First-principles data

amorphous InGaZnO4 (cooled at 270 K/ps), Ga atom (neighbours O at 1.83, 1.83 and 1.84 Å; H at 1.64 Å; nearest metal Zn at 2.93 Å; 1.64 Å from the defect) at an O vacancy holding one H (charge +1; as H on metal; the missing O was bonded to 1 Ga and 3 Zn; nearest metals Ga at 1.8 Å, Zn at 2.1 Å, Zn at 2.3 Å, Zn at 2.8 Å and Zn at 2.9 Å)
functional: LAK on r²SCAN geometries
remark: such values missed their lab check; a learned potential made the glass; the sign means little, as η is near 1
⁷¹Ga C_Q: 10.2 MHz
ηQ: 0.90